Computed values

MS2 predicts that P$_2$Si$_2$TaV [P4mm, no. 99] (remark: doubtful: it includes the strain energy of another functional's geometry) has an E$_{form}$ of -0.50 eV/atom.
PET-OMAD-S+D3(BJ) (machine-learned potential) predicts that ordered GaTe$_{0.75}$Se$_{0.25}$ [Pm, no. 6] has an E$_{form}$ of -0.31 eV/atom.